Simulation summary

Q: What does r2SCAN+rVV10 give for Sc-doped polar orthorhombic HfO2 (Pca2₁) with Sc on 12.5% of cation sites and charge-compensating vacancies on 3.12% of O sites ((111) film, 0% biaxial strain, one Hf28Sc4O62 SQS)?
A: The cell volume normalized per cation site is 33.15 Å³, the mean polar shift of the anions from ideal fluorite positions is 0.243 Å and the (σxx + σyy)/2 with z along the plane normal, tensile positive is 0.7 GPa.

Task: estimate the r2SCAN+rVV10 result for one NO molecule on a suspended pristine bilayer of hexagonal SiO2 (at the transition state for permeation).
Answer: centre-of-mass height above the mid-plane of the sheet 1.81 Å, angle between the line from the molecule's N to its O and the normal that points away from the sheet 0 degrees, QTAIM charge of the molecule -0.03 e, shortest distance from the molecule's O to the sheet's O 2.67 Å, minimum distance between N of the molecule and Si of the sheet 3.09 Å and N-O bond length in the molecule 1.155 Å

Q: What does HSE06-D3(BJ) on r2SCAN+rVV10 geometries give for one Cl2 molecule on free-standing monolayer h-BN with a ten-atom hole (two fused rings) whose 8 rim atoms each carry one H (the relaxed defect's two sides differ, and one is called the upper, dissociated) (remark: bonds of the sheet break open; the molecule pulls one of the sheet's atoms from its place; HCl comes free of the sheet; one such state, which may not be the lowest)?
A: The calculated Γ-point energy gap Eg in a supercell with 94 sheet atoms is 5.38 eV.

Q: What does LAK on r2SCAN geometries give for an O atom (bonded to 2 Ga and 1 Zn; 2.84 Å from the defect) at an O vacancy (charge +2; the missing O was bonded to 1 In, 1 Ga and 1 Zn; nearest metals In at 1.7 Å, Zn at 2.1 Å, Zn at 3.0 Å, Ga at 3.1 Å and Ga at 3.4 Å) in glassy InGaZnO4 (remark: such values missed their lab check; a learned potential made the glass; includes a lasting rearrangement of the glass; the sign means little, as η is near 1)?
A: The ¹⁷O NMR quadrupolar coupling parameter C_Q is -4.05 MHz.